SevenNet-l3i5 (machine-learned potential) gives MoCo2Au2 (space group P-3m1, no. 164) a cell volume per atom of 14.9 Å3/atom.
HSE predicts that TlSbF4 (space group C2, no. 5) (+2% isotropic strain within the (001) plane) has a unit cell dimension a of 8.024 angstrom, a unit cell dimension b of 5.352 angstrom, a cell parameter along the c axis of 6.546 angstrom, a crystal density of 4.960 g/cc, a mean nearest-neighbour distance of 2.110 angstrom and a minimum first-shell distance around F of 1.941 angstrom.